Computed values

DFT-PBEsol run on Pb3S2Se(11-20) [P-3m1], 6.4 Å thick finished: work function = 4.25 eV
DFT-PBEsol run on HfSi2N4 [Pm] finished: average distance between Hf and its 4 nearest neighbours = 2.000 angstrom
DFT-PBEsol run on Ge3Si [P3m1], (11-20) surface, 11.9 Å film, hydrogen-capped finished: z_max − z_min of the non-H nuclei in the slab = 9.922 angstrom, d_min (non-H atoms only) = 2.393 angstrom
DFT-r2SCAN run on Sn2GeTe5Se, sheet finished: formation energy per atom = -0.04 eV per atom
DFT-PBE run on Al2PAs [R3m], neutral Al vacancy (next to 1 As and 3 P), 28-atom cell finished: mean outward NN displacement Δr around the defect = 0.020 angstrom, largest displacement of a host atom = 0.188 angstrom
DFT (LDA) run on ordered PtGe0.5Si0.5(100) [Pmn21], 7.2 Å thick finished: mean NN distance = 2.390 angstrom, geometric slab thickness excluding atomic radii = 5.758 angstrom, minimum distance between any two atoms = 2.327 angstrom
DFT-PBE run on B3 AlAs finished: a = 5.728 angstrom, D_calc = 3.601 g cm⁻³, mean NN distance = 2.480 angstrom, average distance between Al and its 4 nearest neighbours = 2.480 angstrom; vs expt.: a = 5.66 Å (cubic, single crystal, 300 K), density 3.76 g/cm³ (cubic, 300 K)
RPBE run on LiB2C4 [Amm2] (remark: doubtful: it includes the strain energy of another functional's geometry) finished: formation energy per atom = -0.11 eV per atom
DFT-PBEsol run on ordered CoGe0.5Si0.5(001) [P21], 9.0 Å thick finished: γ_surf = 2.23 J/m²
DFT-PBEsol run on In2AlAs3(100) [I-4m2], 8.4 Å thick finished: calculated lowest direct bandgap = 1.046 eV
DFT-PBE run on GeO2(001) [C2/m], 12.8 Å thick finished: conduction band minimum below the vacuum level = 5.85 eV
PBE+U run on WO3 [Pm-3m], neutral O vacancy, 32-atom cell (remark: doubtful: the moment doesn't fit the electron count, so bands are partly filled on this k-mesh) finished: net spin magnetization integrated over the cell = 0.666 Bohr magnetons, maximum local spin moment = 0.124 Bohr magnetons